Formula	Symmetry	System	Functional	Result
trigonal Cu2IrNi	P3m1	-	MACE-MPA-0 (machine-learned potential)	lowest optical phonon at the zone centre (negative if imaginary) 34.74 cm⁻¹
Mg2ZrTiO6	P4/mmm	at 5 GPa, started as Cmmm	HSE06 hybrid DFT	calculated smallest direct gap 2.510 eV